* BeCd3Te4 (space group I-42m), shear strain of +2.25% between the [100] and [001] directions: SCAN+rVV10 computed minimum direct energy gap 1.377 eV
* CsRb3Gd4O8 (space group R-3m): r2SCAN net magnetization 1.75 μB/atom
* YInS2 (space group R-3m): PBEsol ΔHf -1.43 eV atom⁻¹
* CaLaBiZrO6 (space group R3), keeping the SrLaBiZrO6 lattice: PBEsol absorption edge at α = 10 μm⁻¹ 3.900 eV, reflectance (589 nm) 16.68 %, refractive index n (λ = 589 nm) 2.381, imaginary refractive index (589 nm) 0.000, refractive index n (λ = 193 nm) 1.899, imaginary refractive index (193 nm) 1.647
* Nb4V2Mo3 (space group P-3m1), +1% isotropic strain within the (0001) plane: PBEsol density of electronic states g(E) within roughly 0.2 eV on either side of the Fermi level 0.993 states/eV per atom, average of the two in-plane principal stresses (tension taken as positive) 2.475 GPa
* TiMoVO6 (space group P-31c), keeping the TiMoTaO6 lattice: r2SCAN density of electronic states g(E) within roughly 0.4 eV on either side of the Fermi level 0.378 states/eV per atom, spin polarization P close to the Fermi level 99.43 %, largest atomic spin magnetic moment 1.644 μ_B
* Mg3BN3 (space group P4/mmm), -0.75% biaxial strain in the (100) plane: HSE06 computed minimum direct energy gap 1.446 eV, E(ε) − E(0) 1.416 meV atom⁻¹, average of the two in-plane principal stresses (tension taken as positive) -2.617 GPa
* PtZn2Ga (space group P63/mmc): r2SCAN theoretical density 10.48 g/cm3, mean nearest-neighbour distance 2.533 Å, cell parameter a 4.244 Å, cell length c 8.031 Å, mean distance d_avg of the 3 nearest atoms from the Ga site 2.451 Å